bare Ta(110), surface Ta atom (bonded to 10 Ta, and to 3 O of the adsorbate; 0.3 Å above the adsorbate-free surface's top heavy atom) beside reacted RuO4 (split into ORu (on Ta) and 3 × O (on Ta)), coverage 0.81 per nm²
functional: r²SCAN+rVV10
remark: other products may be lower
shortest Ta–Ta bond length: 2.99 Å
length of the longest tantalum–tantalum bond: 3.50 Å
minimum Ta–O bond distance to the adsorbed species: 2.00 Å
d_max(Ta–O) to the adsorbate: 2.13 Å